amorphous InGaZnO4 of low density (4.75 g/cm³), O atom (neighbours Ga at 1.82 Å (which has 4 O), In at 2.05 Å (4 O), Zn at 2.17 Å (4 O); 3.08 Å from the defect) at an O vacancy holding one H (charge +1; as H on metal; the missing O was bonded to 2 In and 1 Ga; nearest metals Ga at 1.7 Å, In at 2.1 Å, Zn at 3.3 Å, In at 3.4 Å and In at 3.6 Å) | r²SCAN (remark: such values missed their lab check; a learned potential made the glass; includes a lasting rearrangement of the glass) | ¹⁷O C_Q: 4.42 MHz | EFG tensor asymmetry: 0.57